Simulation summary

When In_Hf point defect close to the interface of amorphous HfO₂ on amorphous In₃GaZn₂O₈ (interface 1, depth 0.0 Å into a-In₃GaZn₂O₈, 6 oxygen neighbors) is calculated with hybrid DFT (HSE06) (remark: one site in one model; shallow levels aren't counted), the preferred charge state for a Fermi level at the valence band top of amorphous In₃GaZn₂O₈ is 1 e and the stable charge state with the Fermi level at the conduction band minimum of a-In₃GaZn₂O₈ is -1 e.